DFT results

- Cl⁺ fragment ion production via e⁻ + RuClBr2 → RuBr2 + Cl⁺ + 2e⁻ in the gas phase: CCSD(T)//ωB97X-D3(BJ) (remark: not checked against measurements) thermochemical threshold energy at 0 K 15.37 eV
- gas-phase dissociative ionization e⁻ + RuMe → Ru⁺ + CH3 + 2 e⁻: r²SCAN-D4//ωB97X-D3(BJ) (remark: not checked against measurements; an atom's spin-orbit lowering may be too small) thermochemical threshold energy at 0 K 9.74 eV
- the gas-phase dissociative electron attachment e⁻ + GeMe2Cl2 → GeMe2Cl + Cl⁻: B2GP-PLYP-D3(BJ)//ωB97X-D3(BJ) (remark: not checked against measurements) thermochemical threshold energy at 0 K 0.75 eV
- formation of the SbF2⁺/Br⁻ ion pair in electron collisions with free SbF2Br molecules: B2GP-PLYP-D3(BJ)//ωB97X-D3(BJ) (remark: not checked against measurements) thermochemical threshold energy at 0 K 8.40 eV
- the gas-phase dissociative electron attachment e⁻ + Hf(MeCp)2Me(OMe) → Hf(MeCp)2(OMe) + CH3⁻: ωB97M-V//ωB97X-D3(BJ) (remark: not checked against measurements) thermochemical threshold energy at 0 K 2.81 eV
- gas-phase dissociative electron attachment e⁻ + AlMe(NMe2)2 → AlMe(NMe2) + NMe2⁻: PBE0-D3(BJ)//ωB97X-D3(BJ) (remark: not checked against measurements) thermochemical threshold energy at 0 K 3.29 eV
- gas-phase dissociative electron attachment e⁻ + Al(SiMe3)Cl → Al(SiMe3) + Cl⁻: r²SCAN-D4//ωB97X-D3(BJ) (remark: not checked against measurements) thermochemical threshold energy at 0 K 0.80 eV
- gas-phase dissociative electron attachment e⁻ + SnH2Et → SnH2⁻ + C2H5: CCSD(T)//ωB97X-D3(BJ) (remark: not checked against measurements) thermochemical threshold energy at 0 K 0.38 eV
- dissociative electron attachment to gas-phase ZnF(NH2) yielding F⁻ and Zn(NH2): CCSD(T)//ωB97X-D3(BJ) (remark: not checked against measurements) thermochemical threshold energy at 0 K 2.17 eV
- gas-phase DI channel e⁻ + CF3CH2CH3 → 2e⁻ + CF3CH2CH2⁺ + H, parent molecule: 1,1,1-trifluoropropane: r²SCAN-D4//ωB97X-D3(BJ) thermochemical threshold energy at 0 K 13.03 eV
- dissociative electron attachment to gas-phase Ir(PH3) giving Ir⁻ + PH3: PBE0-D3(BJ)//ωB97X-D3(BJ) (remark: not checked against measurements) thermochemical threshold energy at 0 K 0.69 eV
- gas-phase dissociative ionization e⁻ + PCl2(SMe) → PCl2 + SMe⁺ + 2 e⁻: r²SCAN-D4//ωB97X-D3(BJ) (remark: not checked against measurements) thermochemical threshold energy at 0 K 11.61 eV
- dissociative ionization of gaseous Zr(SiH3)Cl3 to ZrCl3⁺ + SiH3 + 2e⁻ by electron impact: ωB97M-V//ωB97X-D3(BJ) (remark: not checked against measurements) thermochemical threshold energy at 0 K 10.22 eV
- gas-phase ion-pair formation e⁻ + RuCp(allyl) → RuCp⁺ + allyl⁻ + e⁻: B2GP-PLYP-D3(BJ)//ωB97X-D3(BJ) (remark: not checked against measurements) thermochemical threshold energy at 0 K 9.23 eV
- formation of neutral F and a weakly bound [TiF3(thf)]⁻ fragment cluster by DEA to TiF4(thf) in the gas phase, thf: tetrahydrofuran: PBE0-D3(BJ)//ωB97X-D3(BJ) (remark: not checked against measurements; a ground state's spin is unsure) thermochemical threshold energy at 0 K 5.08 eV
- gas-phase dissociative ionization e⁻ + SiF(OMe)2 → SiF(OMe)⁺ + OCH3 + 2 e⁻: r²SCAN-D4//ωB97X-D3(BJ) (remark: not checked against measurements) thermochemical threshold energy at 0 K 12.11 eV
- formation of the Si(SiCl3)Cl2⁺/H⁻ ion pair in electron collisions with free Si2HCl5 molecules, parent molecule: pentachlorodisilane: ωB97M-V//ωB97X-D3(BJ) (remark: not checked against measurements) thermochemical threshold energy at 0 K 10.43 eV
- gas-phase ion-pair formation e⁻ + AlH(NEtMe) → Al(NEtMe)⁺ + H⁻ + e⁻: r²SCAN-D4//ωB97X-D3(BJ) (remark: not checked against measurements) thermochemical threshold energy at 0 K 8.93 eV
- F⁺ fragment ion production via e⁻ + ZrF4(AsH3) → ZrF3(AsH3) + F⁺ + 2e⁻ in the gas phase: r²SCAN-D4//ωB97X-D3(BJ) (remark: not checked against measurements) thermochemical threshold energy at 0 K 24.21 eV
- gas-phase dissociative electron attachment e⁻ + BHEt → BH + C2H5⁻: B2GP-PLYP-D3(BJ)//ωB97X-D3(BJ) (remark: not checked against measurements) thermochemical threshold energy at 0 K 3.83 eV
- gas-phase DI channel e⁻ + CHBrI → 2e⁻ + CHBr⁺ + I: ωB97M-V//ωB97X-D3(BJ) (remark: not checked against measurements) thermochemical threshold energy at 0 K 11.29 eV
- dissociative electron attachment to gas-phase SiFBr yielding Br⁻ and SiF: r²SCAN-D4//ωB97X-D3(BJ) (remark: not checked against measurements) thermochemical threshold energy at 0 K 0.65 eV
- gas-phase dissociative ionization e⁻ + Te(iPr)Cl → TeCl⁺ + iPr + 2 e⁻: ωB97M-V//ωB97X-D3(BJ) (remark: not checked against measurements) thermochemical threshold energy at 0 K 10.96 eV
- the gas-phase dissociative ionization e⁻ + TaF5(OH2) → TaF4(OH2)⁺ + F + 2 e⁻: PBE0-D3(BJ)//ωB97X-D3(BJ) (remark: not checked against measurements) thermochemical threshold energy at 0 K 12.68 eV
- the gas-phase dissociative electron attachment e⁻ + RhCl(NH2) → Rh(NH2)⁻ + Cl: ωB97M-V//ωB97X-D3(BJ) (remark: not checked against measurements; a ground state's spin is unsure; spin-contaminated) thermochemical threshold energy at 0 K 2.69 eV
- the gas-phase dissociative electron attachment e⁻ + AlH(NCO) → AlH + NCO⁻: ωB97M-V//ωB97X-D3(BJ) (remark: not checked against measurements) thermochemical threshold energy at 0 K 0.16 eV
- gas-phase dissociative electron attachment e⁻ + TiCl(OMe)2 → Ti(OMe)2⁻ + Cl: ωB97M-V//ωB97X-D3(BJ) (remark: not checked against measurements) thermochemical threshold energy at 0 K 4.32 eV
- gas-phase electron-impact dissociative ionization RuF(NH2) + e⁻ → NH2⁺ + RuF + 2e⁻: ωB97M-V//ωB97X-D3(BJ) (remark: not checked against measurements) thermochemical threshold energy at 0 K 14.31 eV
- the gas-phase dissociative ionization e⁻ + In(OiPr) → In + OiPr⁺ (rearranged) + 2 e⁻: B2GP-PLYP-D3(BJ)//ωB97X-D3(BJ) (remark: not checked against measurements) thermochemical threshold energy at 0 K 9.19 eV
- dissociative electron attachment to gas-phase HfFCl3 yielding HfCl3⁻ + F: B2GP-PLYP-D3(BJ)//ωB97X-D3(BJ) (remark: not checked against measurements) thermochemical threshold energy at 0 K 5.52 eV
- the gas-phase dissociative electron attachment e⁻ + Mg(iPr-amd)2 → Mg(iPr-amd)⁻ + iPr-amd, iPr-amd: N,N'-diisopropylacetamidinato: r²SCAN-D4//ωB97X-D3(BJ) (remark: not checked against measurements) thermochemical threshold energy at 0 K 3.94 eV
- the gas-phase dissociative electron attachment e⁻ + GeMe2Br2 → GeMeBr2 + CH3⁻: B2GP-PLYP-D3(BJ)//ωB97X-D3(BJ) (remark: not checked against measurements) thermochemical threshold energy at 0 K 3.31 eV